Calculated properties

At the r2SCAN meta-GGA level, Mg$_{2}$RhAl$_{4}$Ge$_{2}$ in C2/m shows a lattice constant a of 5.767 Å, a lattice constant b of 5.767 Å and a lattice constant c of 10.06 Å.
At the r2SCAN meta-GGA level, Pt$_{Pd}$ in PdAu$_{3}$Ag$_{5}$Sn$_{3}$ in P3m1 (on 1 of 4 sublattice sites) shows a lattice constant a of 3.126 Å, a lattice constant c of 27.36 Å, a mean distance from the doped site to its 12 nearest neighbours of 2.940 Å and a change in volume per atom of 0.083 %.
According to r2SCAN meta-GGA, Mg$_{3}$Y$_{3}$Cu$_{2}$Zn in P31m has a lattice constant a of 7.493 Å and a lattice constant c of 4.023 Å.
At the r2SCAN meta-GGA level, triclinic Ge₆SSeTe₄ in P1 shows a lattice constant a of 4.086 Å, a lattice constant b of 7.021 Å and a lattice constant c of 11.72 Å.